Computed values

InGaZnO₄ (amorphous, quench rate = 3 K/ps), O atom (bonded to 1 In and 3 Ga; 3.70 Å from the defect) at an O vacancy (charge +2; the missing O was bonded to 3 In and 1 Zn; nearest metals In at 2.2 Å, In at 2.3 Å, In at 2.6 Å, Zn at 2.7 Å and Ga at 3.1 Å) by r²SCAN (remark: not checked against measurements; a learned potential made the glass; without the cell's charged background, about 0.2 eV higher per unit of positive charge; with the core hole its sign may differ) → initial-state oxygen 1s core-electron binding energy minus its mean value in the film without defects -0.04 eV, initial-state O 1s core-level binding energy shift relative to the same atom in the defect-free structure 0.21 eV
a-InGaZnO (In:Ga:Zn = 2:1:1), O atom (neighbours Ga at 1.87 Å (which has 3 O), Zn at 2.02 Å (4 O), In at 2.22 Å (5 O), In at 2.31 Å (6 O); 2.91 Å from the defect) at interstitial H (charge -1; as H on metal; nearest metals Ga at 1.5 Å, In at 2.3 Å, In at 2.9 Å, In at 3.1 Å and In at 3.3 Å) by r²SCAN (remark: not checked against measurements; a learned potential made the glass; usually not the lowest form at this charge; includes a lasting rearrangement of the glass; without the cell's charged background, about 0.2 eV higher per unit of positive charge; with the core hole its sign may differ) → initial-state oxygen 1s core-electron binding energy minus its mean value in the film without defects 0.59 eV, initial-state O 1s core-level binding energy shift relative to the same atom in the defect-free structure 0.62 eV
a-InGaZnO (In:Ga:Zn = 3:1:2), O atom (bonded to 2 In and 1 Ga; 2.92 Å from the defect) at an O vacancy holding one H (charge +1; as H on metal; the missing O was bonded to 2 In, 1 Ga and 1 Zn; nearest metals Zn at 1.8 Å, In at 2.0 Å, In at 2.1 Å, Ga at 2.8 Å and Ga at 3.5 Å) by r²SCAN (remark: not checked against measurements; a learned potential made the glass; without the cell's charged background, about 0.2 eV higher per unit of positive charge; with the core hole its sign may differ) → initial-state oxygen 1s core-electron binding energy minus its mean value in the film without defects 0.56 eV, initial-state O 1s core-level binding energy shift relative to the same atom in the defect-free structure 0.05 eV
amorphous In-Ga-Zn oxide (In:Ga:Zn = 2:1:2), O atom (bonded to 1 In and 3 Zn; 3.33 Å from the defect) at an O vacancy holding two H (charge +2; as one H on metal and a hydroxyl; the missing O was bonded to 2 In and 2 Zn; nearest metals In at 2.2 Å, In at 2.6 Å, Zn at 2.7 Å, Zn at 3.0 Å and In at 3.8 Å) by r²SCAN (remark: not checked against measurements; a learned potential made the glass; the structure isn't a minimum in HSE06; without the cell's charged background, about 0.2 eV higher per unit of positive charge; with the core hole its sign may differ) → initial-state oxygen 1s core-electron binding energy minus its mean value in the film without defects -0.18 eV, initial-state O 1s core-level binding energy shift relative to the same atom in the defect-free structure 0.01 eV
a-InGaZnO (In:Ga:Zn = 4:2:3), O atom (bonded to 2 In and 1 Ga; 2.89 Å from the defect) at an O vacancy holding two H (charge +2; as one H on metal and a hydroxyl; the missing O was bonded to 3 In; nearest metals In at 2.1 Å, In at 2.5 Å, Zn at 2.8 Å, In at 2.9 Å and Zn at 3.4 Å) by r²SCAN (remark: not checked against measurements; a learned potential made the glass; without the cell's charged background, about 0.2 eV higher per unit of positive charge; with the core hole its sign may differ) → initial-state oxygen 1s core-electron binding energy minus its mean value in the film without defects -0.04 eV, initial-state O 1s core-level binding energy shift relative to the same atom in the defect-free structure -0.01 eV
amorphous In-Ga-Zn oxide (In:Ga:Zn = 3:1:1), O atom (neighbours Ga at 1.84 Å (which has 5 O), In at 2.08 Å (6 O), In at 2.14 Å (6 O)), defect-free, quenched sample 1 by r²SCAN (remark: not checked against measurements; a learned potential made the glass) → initial-state oxygen 1s core-electron binding energy minus its mean value in the film without defects -0.41 eV
In₂O₃ with an amorphous structure, O atom (bonded to 4 In; 3.62 Å from the defect) at interstitial H (charge -1; as a hydroxyl; nearest metals In at 2.7 Å, In at 2.9 Å, In at 2.9 Å, In at 3.0 Å and In at 3.2 Å) by r²SCAN (remark: not checked against measurements; a learned potential made the glass; the structure isn't a minimum in HSE06; it may ionize in a larger cell; metals trap two of the electrons, and in HSE06 such forms are almost never as stable as charge +1; includes a lasting rearrangement of the glass; without the cell's charged background, about 0.2 eV higher per unit of positive charge; with the core hole its sign may differ) → initial-state oxygen 1s core-electron binding energy minus its mean value in the film without defects -0.23 eV, initial-state O 1s core-level binding energy shift relative to the same atom in the defect-free structure -0.15 eV
amorphous In-Ga oxide (In:Ga = 2:1), O atom (bonded to 3 In; 3.61 Å from the defect) at an O vacancy holding one H (charge +1; as H on metal; the missing O was bonded to 1 In and 2 Ga; nearest metals Ga at 2.1 Å, Ga at 2.5 Å, In at 3.1 Å, Ga at 3.2 Å and Ga at 3.6 Å) by r²SCAN (remark: not checked against measurements; a learned potential made the glass; without the cell's charged background, about 0.2 eV higher per unit of positive charge; with the core hole its sign may differ) → initial-state oxygen 1s core-electron binding energy minus its mean value in the film without defects -0.45 eV, initial-state O 1s core-level binding energy shift relative to the same atom in the defect-free structure -0.03 eV